{"compound": "Pt10NiPd", "space_group": "Cm", "method": "PBEsol", "remark": "doubtful: the cells may differ in a second way, such as a distortion that only some of them made, so their differences needn't come from the stated change", "ΔE_mix vs. Amm2 Pt5Ni and Amm2 Pt5Pd [meV per atom]": 18.97}